[DFT-r2SCAN] type-I clathrate Na4Si23: energy of formation = 0.0 eV/atom
[DFT-r2SCAN] BaZnIn (No. 62): volume = 29 Å³/atom
[r2SCAN+rVV10] (102)-oriented In4GeSb2Te surface (No. 121): surface energy = 0.6 J/m2
[DFT-r2SCAN] Sc2Hf3Ge4 (No. 14): energy of formation = -0.8 eV/atom